{"formula": "Si(001) surface with a 2×1 surface unit cell and H termination", "case": "reaction SiH2(g) + H* → SiH3* (insertion in a surface bond) at a surface Si atom, surface supercell of 2.36 nm²", "xc": "r2SCAN+rVV10", "Si-Si bond length of the newly formed bond in the product [Å]": 2.34, "r(Si-H), bond formed, in the product geometry [Å]": 1.49}